HSE06 on r2SCAN geometries predicts that an O atom (bonded to 2 In and 1 Ga; 2.94 Å from the defect) at an O vacancy holding one H (charge -1; as H on metal; the missing O was bonded to 1 In and 2 Ga; nearest metals Ga at 1.7 Å, In at 1.8 Å, Ga at 2.1 Å, Ga at 3.0 Å and Ga at 3.5 Å) in amorphous In-Ga-Zn oxide (In:Ga:Zn = 2:3:1) (remark: such values missed their lab check; a learned potential made the glass; the structure isn't a minimum in HSE06; metals trap two of the electrons, and in HSE06 such forms are almost never as stable as charge +1; includes a lasting rearrangement of the glass) has a ¹⁷O quadrupole coupling constant (C_Q) of 5.91 MHz.
LAK on r2SCAN geometries predicts that an O atom (bonded to 3 In and 1 Ga; 3.11 Å from the defect) at an O vacancy holding two H (charge +2; as one H on metal and a hydroxyl; the missing O was bonded to 4 In; nearest metals In at 2.1 Å, In at 2.5 Å, In at 2.6 Å, In at 3.1 Å and In at 3.7 Å) in a-In–Ga–Zn–O with cation ratio In:Ga:Zn = 3:1:1 (remark: such values missed their lab check; a learned potential made the glass) has a ¹⁷O quadrupole coupling constant (C_Q) of -2.16 MHz.
HSE06 on r2SCAN geometries predicts that an O atom (bonded to 3 In and 1 Zn; 3.44 Å from the defect) at interstitial H (charge +1; as a hydroxyl; nearest metals Zn at 2.4 Å, In at 2.6 Å, Zn at 2.8 Å, Ga at 3.2 Å and Ga at 3.4 Å) in a-In–Ga–Zn–O with cation ratio In:Ga:Zn = 3:2:1 (remark: such values missed their lab check; a learned potential made the glass) has a ¹⁷O quadrupole coupling constant (C_Q) of 3.45 MHz.
r2SCAN predicts that an O atom (bonded to 1 In and 2 Ga; 2.77 Å from the defect) at an O vacancy holding one H (charge -1; as H on metal; the missing O was bonded to 3 Ga; nearest metals Ga at 1.9 Å, Ga at 2.1 Å, Ga at 2.2 Å, Ga at 3.2 Å and Ga at 3.3 Å) in amorphous In-Ga-O with In:Ga = 1:5 (remark: such values missed their lab check; a learned potential made the glass; metals trap two of the electrons, and in HSE06 such forms are almost never as stable as charge +1; the sign means little, as η is near 1) has a ¹⁷O quadrupole coupling constant (C_Q) of 4.88 MHz and a ηQ of 0.99.